Computed values

Task: estimate the LAK on r2SCAN geometries result for a Ga atom (bonded to 4 O; 3.93 Å from the defect) at an O vacancy holding two H (charge 0; as two H on metals; the missing O was bonded to 1 In, 1 Ga and 1 Zn; nearest metals Ga at 2.0 Å, Zn at 2.2 Å, In at 2.2 Å, Ga at 3.0 Å and Zn at 3.7 Å) in amorphous InGaZnO4 of low density (4.75 g/cm³) (remark: such values missed their lab check; a learned potential made the glass).
Answer: quadrupole coupling C_Q of ⁷¹Ga 27.3 MHz

Q: What does r2SCAN give for a Ga atom (bonded to 4 O; 3.94 Å from the defect) at an O vacancy holding one H (charge +1; as H on metal; the missing O was bonded to 3 In and 1 Ga; nearest metals In at 2.0 Å, Ga at 2.0 Å, In at 2.7 Å, In at 3.3 Å and Ga at 3.6 Å) in amorphous In-Ga-Zn oxide (In:Ga:Zn = 2:1:1) (remark: such values missed their lab check; a learned potential made the glass)?
A: The quadrupole coupling C_Q of ⁷¹Ga is 12.7 MHz and the field-gradient asymmetry η is 0.56.

Task: estimate the r2SCAN result for a Ga atom (bonded to 4 O; 3.57 Å from the defect) at interstitial H (charge +1; as a hydroxyl; nearest metals Ga at 2.3 Å, Zn at 2.5 Å, Zn at 2.9 Å, In at 3.0 Å and In at 3.1 Å) in In-Ga-Zn oxide (amorphous, 2:2:1 metal atomic ratio) (remark: such values missed their lab check; a learned potential made the glass).
Answer: quadrupole coupling C_Q of ⁷¹Ga -12.2 MHz and field-gradient asymmetry η 0.50

Task: estimate the HSE06 on r2SCAN geometries result for a Ga atom (bonded to 4 O; 3.47 Å from the defect) at an O vacancy holding two H (charge 0; as two H on metals; the missing O was bonded to 2 In, 1 Ga and 1 Zn; nearest metals In at 1.6 Å, Ga at 1.8 Å, Zn at 2.7 Å, In at 3.3 Å and Ga at 3.8 Å) in amorphous In-Ga-Zn oxide (In:Ga:Zn = 1:3:2) (remark: such values missed their lab check; a learned potential made the glass; the structure isn't a minimum in HSE06; includes a lasting rearrangement of the glass; the sign means little, as η is near 1).
Answer: quadrupole coupling C_Q of ⁷¹Ga -11.7 MHz

Q: What does HSE06 on r2SCAN geometries give for a Ga atom (bonded to 5 O at 1.82 to 2.23 Å) in amorphous Ga2O3 (a-Ga2O3) (pristine, quenched model 1) (remark: such values missed their lab check; a learned potential made the glass; the sign means little, as η is near 1)?
A: The quadrupole coupling C_Q of ⁷¹Ga is -11.7 MHz.

Task: estimate the r2SCAN result for a Ga atom (bonded to 4 O; 2.38 Å from the defect) at interstitial H (charge -1; as a hydroxyl; nearest metals Ga at 2.4 Å, In at 2.4 Å, In at 2.7 Å, Ga at 2.9 Å and In at 2.9 Å) in amorphous In-Ga-Zn oxide (In:Ga:Zn = 5:1:3) (remark: such values missed their lab check; a learned potential made the glass; the structure isn't a minimum in HSE06; metals trap two of the electrons, and in HSE06 such forms are almost never as stable as charge +1; includes a lasting rearrangement of the glass).
Answer: quadrupole coupling C_Q of ⁷¹Ga 16.9 MHz and field-gradient asymmetry η 0.74

Task: estimate the r2SCAN with semicore states result for a Ga atom (bonded to 4 O at 1.83 to 1.92 Å) (the lower in coupling of 2 such) in amorphous gallium zinc oxide with an atomic Ga:Zn ratio of 2:1 (pristine, quenched model 1) (remark: such values missed their lab check; a learned potential made the glass).
Answer: quadrupole coupling C_Q of ⁷¹Ga 15.5 MHz

Q: What does LAK on r2SCAN geometries give for a Ga atom (bonded to 4 O at 1.81 to 1.88 Å) in amorphous gallium zinc oxide with an atomic Ga:Zn ratio of 5:1 (pristine, quenched model 1) (remark: such values missed their lab check; a learned potential made the glass)?
A: The quadrupole coupling C_Q of ⁷¹Ga is -10.4 MHz.

Q: What does HSE06 on r2SCAN geometries give for a Ga atom (bonded to 6 O; to 5 O without the defect; 3.49 Å from the defect) at an O vacancy (charge 0; the missing O was bonded to 1 Ga and 2 Zn; nearest metals Ga at 1.4 Å, Zn at 1.6 Å, Zn at 2.2 Å, Ga at 3.1 Å and Ga at 3.5 Å) in amorphous gallium zinc oxide with an atomic Ga:Zn ratio of 1:1 (remark: such values missed their lab check; a learned potential made the glass)?
A: The quadrupole coupling C_Q of ⁷¹Ga is -18.2 MHz.

Q: What does LAK on r2SCAN geometries give for a Ga atom (bonded to 4 O; 3.07 Å from the defect) at interstitial H (charge -1; as a hydroxyl; nearest metals Zn at 2.5 Å, Zn at 2.5 Å, In at 2.6 Å, In at 2.9 Å and In at 3.0 Å) in In-Ga-Zn oxide (amorphous, 4:2:3 metal atomic ratio) (remark: such values missed their lab check; a learned potential made the glass; it may ionize in a larger cell; metals trap two of the electrons, and in HSE06 such forms are almost never as stable as charge +1)?
A: The quadrupole coupling C_Q of ⁷¹Ga is 14.5 MHz.

Task: estimate the LAK on r2SCAN geometries result for a Ga atom (neighbours O at 1.85, 1.86, 1.87 and 1.90 Å; nearest metal Zn at 2.85 Å; 2.44 Å from the defect) at interstitial H (charge +1; as a hydroxyl; nearest metals Ga at 2.4 Å, Zn at 2.6 Å, Zn at 2.8 Å, Ga at 2.8 Å and In at 3.0 Å) in In-Ga-Zn oxide (amorphous, 1:1:2 metal atomic ratio) (remark: such values missed their lab check; a learned potential made the glass).
Answer: quadrupole coupling C_Q of ⁷¹Ga -18.3 MHz and field-gradient asymmetry η 0.67

Q: What does r2SCAN give for a Ga atom (bonded to 5 O; to 4 O without the defect; 2.45 Å from the defect) at interstitial H (charge -1; as a hydroxyl; nearest metals Ga at 2.4 Å, Ga at 2.5 Å, Ga at 2.5 Å, Ga at 2.8 Å and In at 2.9 Å) in amorphous indium gallium oxide with an atomic In:Ga ratio of 1:1 (remark: such values missed their lab check; a learned potential made the glass; it may ionize in a larger cell; metals trap two of the electrons, and in HSE06 such forms are almost never as stable as charge +1; includes a lasting rearrangement of the glass)?
A: The quadrupole coupling C_Q of ⁷¹Ga is -19.5 MHz and the field-gradient asymmetry η is 0.51.

Q: What does r2SCAN with semicore states give for a Ga atom (bonded to 4 O at 1.84 to 1.89 Å) in amorphous In-Ga-Zn oxide (In:Ga:Zn = 1:2:1) (defect-free, quenched sample 3) (remark: such values missed their lab check; a learned potential made the glass)?
A: The quadrupole coupling C_Q of ⁷¹Ga is -9.9 MHz.

Q: What does HSE06 on r2SCAN geometries give for a Ga atom (bonded to 4 O; 3.47 Å from the defect) at interstitial H (charge -1; as a hydroxyl; nearest metals Zn at 2.3 Å, Ga at 2.5 Å, In at 2.7 Å, In at 2.7 Å and In at 2.7 Å) in In-Ga-Zn oxide (amorphous, 3:2:1 metal atomic ratio) (remark: such values missed their lab check; a learned potential made the glass; it may ionize in a larger cell; metals trap two of the electrons, and in HSE06 such forms are almost never as stable as charge +1; includes a lasting rearrangement of the glass)?
A: The quadrupole coupling C_Q of ⁷¹Ga is -15.9 MHz.

Q: What does HSE06 on r2SCAN geometries give for a Ga atom (neighbours O at 1.80, 1.84, 1.99 and 2.05 Å; H at 1.68 Å; nearest metal Ga at 2.79 Å; 1.68 Å from the defect) at an O vacancy holding one H (charge -1; as H on metal; the missing O was bonded to 4 Ga; nearest metals Ga at 1.7 Å, Ga at 2.0 Å, Ga at 2.2 Å, Ga at 2.2 Å and Ga at 3.3 Å) in amorphous indium gallium oxide with an atomic In:Ga ratio of 1:2 (remark: such values missed their lab check; a learned potential made the glass; it may ionize in a larger cell; metals trap two of the electrons, and in HSE06 such forms are almost never as stable as charge +1)?
A: The quadrupole coupling C_Q of ⁷¹Ga is -24.5 MHz and the field-gradient asymmetry η is 0.33.

Q: What does r2SCAN give for a Ga atom (bonded to 4 O; 3.65 Å from the defect) at an O vacancy holding one H (charge +1; as H on metal; the missing O was bonded to 1 Ga and 3 Zn; nearest metals Zn at 1.5 Å, Zn at 2.1 Å, Zn at 2.1 Å, Ga at 2.4 Å and Zn at 3.4 Å) in amorphous Ga-Zn oxide (Ga:Zn = 1:5) (remark: such values missed their lab check; a learned potential made the glass; the sign means little, as η is near 1)?
A: The quadrupole coupling C_Q of ⁷¹Ga is -5.6 MHz and the field-gradient asymmetry η is 0.99.